Q: What does AMSET (on r2SCAN's bands) give for 4H-AlN [P63mc]?
A: The mobility of electrons in the photodiode is 619.3 cm²/(V s) and the mobility of holes in the photodiode is 67.2 cm²/(V s).